DFT results

formula	case	method	remark	result
gaseous Ta(O)Me2	name: dimethyloxotantalum	ωB97M-V//ωB97X-D3(BJ)	-	Ta 5d contribution to the orbital from which the electron is removed in vertical ionisation 66 %; Ta 6s contribution to the orbital from which the electron is removed in vertical ionisation 24 %; proportion of the orbital losing an electron on vertical ionization that is not described by the free atoms' occupied shells 5 %; hole-orbital RMS radius (vertical ionisation) 1.5 Å
gaseous Ta(SH)3	name: tris(sulfanyl)tantalum	ωB97M-V//ωB97X-D3(BJ)	a ground state's spin is unsure	Ta 5d contribution to the orbital from which the electron is removed in vertical ionisation 69 %; Ta 6s contribution to the orbital from which the electron is removed in vertical ionisation 18 %; S 3p contribution to the orbital from which the electron is removed in vertical ionisation 7 %; H 1s contribution to the orbital from which the electron is removed in vertical ionisation 4 %; hole-orbital RMS radius (vertical ionisation) 1.6 Å
gaseous TaO(OH)2	name: dihydroxooxotantalum	ωB97M-V//ωB97X-D3(BJ)	-	Ta 5d contribution to the orbital from which the electron is removed in vertical ionisation 57 %; Ta 6s contribution to the orbital from which the electron is removed in vertical ionisation 36 %; hole-orbital RMS radius (vertical ionisation) 1.5 Å